DFT results

We ran ωB97M-V//r²SCAN+rVV10 on H2 adsorbed on amorphous SiO2 with 4.1 OH per nm², carrying the product of O-H* + Ru(acac)2(CO)2 → O-Ru(acac)(CO)2* + Hacac (simulation cell cross-section 1.45 nm²) (remark: not checked against measurements; one patch of a glass that a learned potential made; the precursor's own reaction is doubtful; the slab has a lower form) and found that its molecular adsorption energy (negative if bound) is -0.80 eV.

When trimethylindium adsorbed on a full inhibitor layer of aniline (bound by aniline → C6H6N* + ½ H2; 4.5 per nm²) on TiN(100) (clean surface) (simulation cell cross-section 1.78 nm²) is calculated with r²SCAN+rVV10 (remark: not checked against measurements), the molecular adsorption energy (negative if bound) is -0.58 eV.